Computed values

| Formula | System | Functional | Average DOS within approximately ±0.4 eV of the Fermi level [states/eV per atom] |
|---|---|---|---|
| SnMoS4 | substitutional Ta on the Mo site (TaMo) in a sheet, Ta doping level: 16.7% | PBE | 0.363 |